{"compound": "AlRb6As3", "space_group": "No. 11", "method": "r2SCAN+rVV10 shifted to the HSE06 gap", "n (E ∥ b, λ = 589 nm)": 2.73, "refractive index at 589 nm at 11° to the c axis": 3.03, "principal refractive index at 589 nm (22° from a)": 3.23}
{"compound": "C16H11ClO2", "space_group": "P-1", "method": "r2SCAN+rVV10 shifted to the HSE06 gap", "refractive index at 589 nm for light polarized at 41° to b": 1.77, "principal refractive index at 589 nm (4° from a)": 1.87, "refractive index at 589 nm at 47° to the c axis": 2.14}
{"compound": "Sn3MnLi2O8", "space_group": "No. 166", "method": "r2SCAN+U shifted to the HSE06 gap", "n(E ⊥ c) at 589 nm": 1.88, "refractive index along the c axis at 589 nm": 1.85}
{"compound": "C12H14N4O2", "space_group": "No. 14", "method": "r2SCAN+rVV10 shifted to the HSE06 gap", "refractive index at 589 nm at 18° to the c axis": 1.71, "n (E ∥ b, λ = 589 nm)": 1.80, "principal refractive index at 589 nm (12° from a)": 1.93}
{"compound": "MnSrSi4O10", "space_group": "No. 130", "method": "r2SCAN+U shifted to the HSE06 gap", "n(E ⊥ c) at 589 nm": 1.60, "refractive index along the c axis at 589 nm": 1.59}
{"compound": "UFeBa3S6", "space_group": "No. 167", "method": "r2SCAN+rVV10 shifted to the HSE06 gap", "n(E ⊥ c) at 589 nm": 2.38, "refractive index along the c axis at 589 nm": 2.69}
{"compound": "MnVF5", "space_group": "C2/c", "method": "r2SCAN+U shifted to the HSE06 gap", "refractive index along the c axis at 589 nm": 1.48, "n (E ∥ b, λ = 589 nm)": 1.54, "RI (589 nm, ⊥ bc plane)": 1.59}
{"compound": "CrHgBr3", "space_group": "No. 148", "method": "r2SCAN+U+rVV10 shifted to the HSE06 gap", "n(E ⊥ c) at 589 nm": 2.37, "refractive index along the c axis at 589 nm": 2.28}
{"compound": "Mo2BiAgO8", "space_group": "No. 119", "method": "r2SCAN shifted to the HSE06 gap with spin–orbit coupling", "n(E ⊥ c) at 589 nm": 2.20, "refractive index along the c axis at 589 nm": 2.38}
{"compound": "C28H32ClCuN8S4", "space_group": "No. 82", "method": "r2SCAN+rVV10 shifted to the HSE06 gap", "n(E ⊥ c) at 589 nm": 1.82, "refractive index along the c axis at 589 nm": 1.88}
{"compound": "SnBa4S5", "space_group": "No. 79", "method": "r2SCAN+rVV10 shifted to the HSE06 gap", "n(E ⊥ c) at 589 nm": 2.47, "refractive index along the c axis at 589 nm": 2.46}
{"compound": "HgNa4Br4", "space_group": "No. 87", "method": "r2SCAN+rVV10 shifted to the HSE06 gap", "n(E ⊥ c) at 589 nm": 1.79, "refractive index along the c axis at 589 nm": 1.75}
{"compound": "Sr2NiHfS5", "space_group": "Cmc21", "method": "r2SCAN shifted to the HSE06 gap", "real part of the refractive index for E ∥ a at 589 nm": 3.09, "n (E ∥ b, λ = 589 nm)": 2.71, "refractive index along the c axis at 589 nm": 2.62}
{"compound": "HgRb2Cs2P2", "space_group": "No. 166", "method": "r2SCAN+rVV10 shifted to the HSE06 gap", "n(E ⊥ c) at 589 nm": 2.45, "refractive index along the c axis at 589 nm": 3.29}
{"compound": "NaBaScB2O6", "space_group": "No. 148", "method": "r2SCAN shifted to the HSE06 gap", "n(E ⊥ c) at 589 nm": 1.77, "refractive index along the c axis at 589 nm": 1.71}
{"compound": "TlGeSbO4", "space_group": "No. 11", "method": "r2SCAN+rVV10 shifted to the HSE06 gap", "refractive index at 589 nm at 23° to the c axis": 2.09, "n (E ∥ b, λ = 589 nm)": 2.16, "principal refractive index at 589 nm (55° from a)": 2.19}
{"compound": "potassium tetrafluoropalladate(II)", "space_group": "No. 12", "method": "r2SCAN shifted to the HSE06 gap", "refractive index at 589 nm at 39° to the c axis": 1.48, "principal refractive index at 589 nm (40° from a)": 1.57, "n (E ∥ b, λ = 589 nm)": 1.57}
{"compound": "HfRbH2Cl8", "space_group": "No. 2", "method": "r2SCAN+rVV10 shifted to the HSE06 gap", "refractive index at 589 nm for light polarized at 19° to b": 1.71, "refractive index at 589 nm at 7° to the c axis": 1.84, "index of refraction at 589 nm approximately perpendicular to the bc-plane": 2.56}
{"compound": "MgGdKS3", "space_group": "No. 11", "method": "r2SCAN+rVV10 shifted to the HSE06 gap", "refractive index at 589 nm at 34° to the c axis": 2.05, "principal refractive index at 589 nm (49° from a)": 2.16, "n (E ∥ b, λ = 589 nm)": 2.18}
{"compound": "MgAgNaBr4", "space_group": "No. 74", "method": "r2SCAN+rVV10 shifted to the HSE06 gap", "real part of the refractive index for E ∥ a at 589 nm": 1.86, "n (E ∥ b, λ = 589 nm)": 1.86, "refractive index along the c axis at 589 nm": 1.88}
{"compound": "IrMgNaH4", "space_group": "No. 11", "method": "r2SCAN shifted to the HSE06 gap", "refractive index at 589 nm at 37° to the c axis": 2.18, "principal refractive index at 589 nm (25° from a)": 2.71, "n (E ∥ b, λ = 589 nm)": 2.83}
{"compound": "GaSr3HO4", "space_group": "No. 140", "method": "r2SCAN shifted to the HSE06 gap", "n(E ⊥ c) at 589 nm": 1.88, "refractive index along the c axis at 589 nm": 1.90}
{"compound": "AuCuRbCl6", "space_group": "No. 1", "method": "r2SCAN+rVV10 shifted to the HSE06 gap", "refractive index at 589 nm for light polarized at 47° to b": 1.69, "principal refractive index at 589 nm (42° from a)": 2.17, "refractive index at 589 nm at 42° to the c axis": 2.34}
{"compound": "TiLiCsO3", "space_group": "No. 63", "method": "r2SCAN shifted to the HSE06 gap", "real part of the refractive index for E ∥ a at 589 nm": 1.77, "n (E ∥ b, λ = 589 nm)": 1.86, "refractive index along the c axis at 589 nm": 1.83}